DFT results

Eu$_{2}$OI$_{2}$ (Ibam), $\mathrm{S_{O}}$ center, 1 out of 6 by GGA-PBEsol => total spin moment per cell 84 μB, maximum atom-resolved spin moment 6.690 μB
Ca$_{2}$LaAgF$_{8}$ (I4/mmm), $\mathrm{Y_{Ca}}$ center, 1 out of 4 by r²SCAN (remark: doubtful) => total spin moment per cell 0.333 μB, maximum atom-resolved spin moment 0.033 μB
SnWO$_{5}$ (C2), $\mathrm{Al_{Sn}}$ center, 1 out of 4 by WC => total spin moment per cell 1 μB, maximum atom-resolved spin moment 0.695 μB
β-TeO$_{3}$, $\mathrm{P_{Te}}$ center, 1 out of 8 by mBJ => total spin moment per cell 1 μB, maximum atom-resolved spin moment 0.176 μB
SrIrRhO$_{6}$ (P312), $\mathrm{Sr_{i}}^{0}$ center, 27 atoms/cell by HISS => total spin moment per cell 6 μB, maximum atom-resolved spin moment 1.235 μB
AlSb (F-43m), Nb substituting for Al, 1 in 16 by r²SCAN => total spin moment per cell 2 μB, maximum atom-resolved spin moment 1.492 μB
cubic BaSnO$_{3}$, $\mathrm{Y_{Sn}}$ center, 1 out of 8 by rev-vdW-DF2 (remark: doubtful) => total spin moment per cell 0.008 μB, maximum atom-resolved spin moment 0.000 μB
HfS$_{3}$ (P2$_{1}$/m), $\mathrm{Mg_{Hf}}$ center, 12.5% Mg-doped by r²SCAN+D3(BJ) (remark: doubtful: the cells may be in different spin or electronic states, so their differences needn't come from the stated change) => total spin moment per cell 2 μB, maximum atom-resolved spin moment 0.276 μB
CuPN$_{2}$ (I-42d), $\mathrm{Ru_{Cu}}$ center, 25% Ru-doped by PBEsol+SOC => total spin moment per cell 0.990 μB, maximum atom-resolved spin moment 0.689 μB, maximum on-site orbital magnetic moment (absolute value) 0.049 μB
CaMgGe (P31m), neutral Ge vacancy (next to 3 Ca and 6 Mg), 27-atom cell by LDA (remark: doubtful) => total spin moment per cell 0.001 μB
SnTi3O7 (P21/m), Bi substituting for Sn, 1 in 4 by r²SCAN (remark: doubtful: the moment doesn't fit the electron count, so bands are partly filled on this k-mesh) => total spin moment per cell 0.880 μB, maximum atom-resolved spin moment 0.107 μB
W$_{2}$Ir$_{3}$Co$_{3}$ (Amm2) by GGA-PBEsol => total spin moment per cell 4.616 μB, maximum atom-resolved spin moment 0.501 μB
MgMn2SnO6 (R3), neutral Sn-on-Mn antisite (site 1 of 2), 40-atom cell by PBEsol+U => total spin moment per cell 29 μB, maximum atom-resolved spin moment 4.478 μB
KNbO$_{3}$ (Pm), $\mathrm{Al_{Nb}}$ center, 1 out of 8 by HSE06 => total spin moment per cell 2 μB, maximum atom-resolved spin moment 0.700 μB
Ba$_{2}$CdPoO$_{6}$ (Fm-3m), $\mathrm{N_{O}}$ center, 1 out of 24 by HLE17 (remark: doubtful: the moment doesn't fit the electron count, so bands are partly filled on this k-mesh) => total spin moment per cell 1.518 μB, maximum atom-resolved spin moment 0.944 μB
Mg2MnCl6, neutral Mn-on-Mg antisite in a sheet, 27-atom cell by GGA-PBEsol => total spin moment per cell 20 μB, maximum atom-resolved spin moment 4.449 μB
Rb$_{6}$AlSb$_{3}$ (P2$_{1}$/m), $\mathrm{V_{Sb}}^{0}$ center (8-fold site), 40 atoms/cell by GGA-PBEsol => total spin moment per cell 0.963 μB, maximum atom-resolved spin moment 0.116 μB
tetragonal BaTiO3 (P4mm), Mg substituting for Ti, 12.5% Mg by GGA-PBEsol (remark: doubtful: the moment doesn't fit the electron count, so bands are partly filled on this k-mesh) => total spin moment per cell 0.892 μB, maximum atom-resolved spin moment 0.035 μB
VS$_{2}$N$_{3}$Br$_{2}$ (P-1), $\mathrm{v_{N}}^{0}$ center (site 1 of 3), 32 atoms/cell by r²SCAN+D3(BJ)-ATM => total spin moment per cell 1 μB, maximum atom-resolved spin moment 0.757 μB
Cs$_{2}$NiP$_{2}$S$_{6}$ (P2$_{1}$/c), $\mathrm{P_{Ni}}^{0}$ center, 44 atoms/cell by r²SCAN => total spin moment per cell 5 μB, maximum atom-resolved spin moment 1.454 μB
Gd$_{2}$Ti$_{2}$O$_{7}$ (Fd-3m), $\mathrm{P_{O}}$ center (next to 4 Gd), 1 out of 28 by mBEEF => total spin moment per cell 57 μB, maximum atom-resolved spin moment 6.871 μB
Y$_{2}$H$_{2}$ClI$_{3}$ (P3m1), $\mathrm{Se_{Cl}}$ center, 1 out of 4 by r²SCAN+D3(BJ)-ATM => total spin moment per cell 0.911 μB, maximum atom-resolved spin moment 0.427 μB
IrAlF6 (R-3), Ru substituting for Ir, 1 in 4 by mBEEF => total spin moment per cell 1 μB, maximum atom-resolved spin moment 0.895 μB
wolframite InNbO$_{4}$, $\mathrm{Mn_{In}}$ center, 1 out of 4 by GGA-PBEsol => total spin moment per cell 4 μB, maximum atom-resolved spin moment 3.308 μB